| Compound | Case | Method | Calculated gap between the highest occupied and lowest unoccupied levels [eV] |
|---|---|---|---|
| hexagonal graphite (carbon) | at a (0001) biaxial strain of +3% | HSE03 | 0.000 |